Calculations on initially clean HfN(100) after adsorption of 14.7 F atoms per nm² (0.81 nm² slab cell) with r2SCAN+rVV10 (remark: a rebuilt layer, which a real surface needn't reach; from a provisional projection; r2SCAN+rVV10's magnetism here may be an artefact) yield an ICOHP(F-Hf), mean for added F bonded to 2 Hf of -4.21 eV and a mean ICOBI per F–Hf bond, added F with 2 Hf neighbours of 0.44.
Calculations on the S–O complex (S_{Si}–Oᵢ) in Si (spin-polarized, total moment 0 μB at charge state +2 and 1 μB at charge state +1) with DFT-r2SCAN (remark: such values missed their lab check) yield an emission FWHM at 0 K for electron capture in charge state +2 of 0.04 eV.
Calculations on a Zn atom (bonded to 4 O; 3.96 Å from the defect) at interstitial H (charge +1; as a hydroxyl; nearest metals Zn at 2.5 Å, Zn at 2.5 Å, In at 2.6 Å, Zn at 2.9 Å and Zn at 2.9 Å) in amorphous In-Zn mixed oxide with a molar In-to-Zn ratio of 1:1 with HSE06 on r2SCAN geometries (remark: such values missed their lab check; a learned potential made the glass) yield a ⁶⁷Zn quadrupole coupling C_Q (eQV_zz/h) of -27.7 MHz.
With r2SCAN+rVV10, we obtain for the band of the in-plane vibration of H bonded to three Mo (the lower in wavenumber of 2 such; one mode per cell) at the reacting site after the step SiHMe3 → SiMe3* + H* on bare (110)-oriented Mo (1.1 nm² per periodic cell) (remark: such values missed their lab check in r2SCAN+rVV10; the product may have lower forms) a harmonic vibrational wavenumber ν̃ of 779 cm⁻¹ and a vibrational wavenumber in the harmonic approximation with hydrogen exchanged for deuterium of 549 cm⁻¹.
Calculations on the F–Li complex (FN–LiGa) in GaN (charge +1, spin 1/2, about Cs symmetry, nucleus: Ga with 4 N at 1.93 to 1.94 Å, 1.94 Å from the atom with the most spin) with r2SCAN on HSE06 geometries (remark: the isotropic part lacks core polarization; in a test radical the isotropic part was over 25% off the all-electron value) yield an A_iso(⁶⁹Ga) of -104 MHz and an anisotropic part (A∥ − a_iso)/2 of the ⁶⁹Ga hyperfine interaction of 1.43 MHz.
With r2SCAN+rVV10, we obtain for the reaction Si-N + CH3OH → Si-OCH3 + H-N of one molecule with one Si-N bond in H-containing amorphous SiBCN (8 at.% H, simulated as Si₂₈B₂₄N₅₄C₈H₁₀) (bond selected as typical, Si–N distance 1.79 Å, first shell of 4 N for the attacked Si and 3 Si for the leaving N, Si–N–Si angles involving the bond 114°, 132°) (remark: the glass is a bond-switching model; this glass's gap and easiest reactions may be those of defects) a ZPE correction to the energy of the reactant complex (relative to the isolated molecule and pristine glass) of 0.07 eV.
Calculations on the band of the Mo-F stretch of F bonded to Mo (one mode per cell) at the reacting site after the step MoF6 → MoF5* + F* on bare (110)-oriented W (1.1 nm² per periodic cell) with DFT-PBEsol (remark: the product may have lower forms) yield a mean bond length ⟨r⟩ of the stretching bonds of 1.900 Å.
Calculations on an O atom (bonded to 3 In and 1 Zn; 1.77 Å from the defect) at interstitial H (charge +1; as a hydroxyl; nearest metals Zn at 2.5 Å, Zn at 2.5 Å, Zn at 2.6 Å, In at 2.7 Å and In at 3.2 Å) in amorphous In-Ga-Zn oxide (In:Ga:Zn = 2:1:3) with LAK on r2SCAN geometries (remark: such values missed their lab check; a learned potential made the glass; includes a lasting rearrangement of the glass) yield a nuclear quadrupole coupling constant C_Q of ¹⁷O of -1.68 MHz.
With rev-vdW-DF2, we obtain for an ordered monolayer of the carboxylic acid C3H6O2 (R-COOH → RCOO* + ½ H2, R = ethyl) on Ag(111) (clean surface) (remark: this kind of calculation missed its lab check) a surface coverage that minimizes the energy per molecule (out of 3.97, 4.63 and 5.56) of 5.56 molecules/nm².
With harmonic transition-state theory on r2SCAN+rVV10//rev-vdW-DF2, we obtain for the reaction Ti(CH3CH(CH3)O)4* → Ti(CH3CH(CH3)O)3(CH3C(CH3)O)* + H* on Si-terminated C54-TiSi2(111) precovered with 8.8 Si per nm² (slab cell with a surface area of 1.82 nm²) (remark: the same calculation in rev-vdW-DF2 missed its lab check on clean surfaces' barriers; the barrier may be too high, as the path starts above the reactants' lowest state; the search may have missed a lower arrangement of the layer; may be too fast, as any rise to the separated fragments isn't counted) a log10(k_f/s⁻¹) at 200 °C of -3.4, a log10(k_f/s⁻¹) at 300 °C of -0.5, a log10(k_f/s⁻¹) at 400 °C of 1.5 and a log10 of the fraction of gas-phase collisions with the surface that lead to reaction at 300 °C of -4.6.
Calculations on gaseous TiI (name: titanium monoiodide) with binary-encounter-Bethe (BEB) theory on G0W0 levels//ωB97X-D3(BJ) (remark: not checked against measurements) yield a peak total electron-impact ionisation cross-section of 11.1 Å² and a peak position of the electron-impact ionization cross section of 54 eV.
With DFT-r2SCAN, we obtain for an O vacancy with added F near the interface of amorphous HfO2 on amorphous Al2O3 (0.9 Å into the amorphous Al2O3 from interface 1) (remark: one site in one model; a lower structure may be missing; not checked against measurements) a reaction energy of passivation with F₂ as the atomic reservoir, E_F at midgap of amorphous HfO₂ (negative if exothermic) of -5.90 eV and a passivation reaction energy with HF as source and 1/2 H₂ as by-product, E_F at mid-gap of amorphous HfO₂ (negative if exothermic) of -3.08 eV.
With DFT-r2SCAN, we obtain for a substitutional vanadium atom in C [Fd3̄m, #227] (spin-polarized, total moment 1 μB at charge state 0 and 2 μB at charge state -1) (remark: this method missed its lab check) a (0/1−) thermodynamic transition level above the valence band edge of 2.51 eV and a (0/1−) thermodynamic transition level below the conduction band edge of 1.85 eV.
With DFT-r2SCAN, we obtain for the Sn–H complex (Sn_{Hf}–Hᵢ) in monoclinic HfO₂ (spin magnetic moments of 1 and 0 μB in charge states 0 and -1, respectively, metastable in charge state 0) (remark: one charge is never the lowest (negative U); it has rearranged away from the named sites) a mass-weighted displacement ΔQ between charge states 0 and -1 of 3.56 amu^½ Å and a ΔR_max between charge states 0 and -1 of 0.57 Å.
Calculations on Nb solute at the Σ5(210)[001] STGB in fcc Ir (A = 0.83 nm² per solute) with DFT-r2SCAN (remark: only its sign was checked against measurements; the fracture surfaces are metastable) yield a Rice-Wang change in work of separation per solute atom, solute left in its as-cleaved position (negative if embrittling) of 0.20 eV and a change in work of separation per unit area (solute left in its as-cleaved position) of 0.04 J/m^2.
Calculations on the reaction cyclo[C(CH3)CH2CH2CHCH]* → MeCpH* + H* on Si-terminated ZrSi2(021) (axes c < a < b) (MeCpH: 1-methylcyclopentadiene) with harmonic transition-state theory on rev-vdW-DF2 (remark: this method missed its lab check on barriers) yield a log10(k_f/s⁻¹) at 200 °C of 2.5, a log10(k_f/s⁻¹) at 300 °C of 4.3, a log10(k_f/s⁻¹) at 400 °C of 5.6 and a log10 of the reverse reaction rate per site in s⁻¹ at unit coverages and 300 °C of 2.9.